compound; symmetry; case; method; remark; calculated electronic band gap [eV]; expt.
hafnium zirconium vanadium germanide HfZr3V4Ge4; I4mm; -; rev-vdW-DF2; -; 0.0; -
ZnGeN2; P6_3/mmc; -; N12; doubtful: the cell isn't fully relaxed; 0.0; ZnGeN2 (Pna21): band gap = 3.3 eV (approximate value)
Zn3MoO6; R3; +2% biaxial strain in the (0001) plane; RS-DDH; -; 3.8; -
titanium fluoride TiF; R-3m; -2% equibiaxial strain in (0001); HSE06+D3(BJ); -; 0.0; -
Rb4H4TeS3; P1; same cell size and shape as K4H4TeS3; DFT-HSE06; -; 2.1; -
VS; Pnma; -1% biaxial strain in the (001) plane; DFT-HSE06; -; 0.0; -
bismuth gallium oxide BiGaO3; Cm; at p = 6 GPa; DFT-HSE06; -; 3.2; -
SnPbGe2Si8; P1; +2.4% (010) biaxial strain, out-of-plane dimension fixed; MN15; -; 1.7; -